- Cr1 Gd1 O6 Ru1 (Cc, No. 9): r²SCAN+U mean Gd Bader volume 14.9 Å^3, mean Cr Bader volume 6.7 Å^3, mean Ru Bader volume 9.8 Å^3, mean O Bader volume 13.0 Å^3
- Ag15 In4 Sn1 (P4/mmm, No. 123): DFT (r2SCAN) intraband plasma frequency 7.35 eV, vF,rms 11.5 ×10⁵ m/s, interconnect figure of merit ρλ 11.0 ×10⁻¹⁶ Ω m², minimum plasma frequency 6.96 eV, largest principal value of ωp 7.54 eV, ρλ product along the best axis 10.3 ×10⁻¹⁶ Ω m²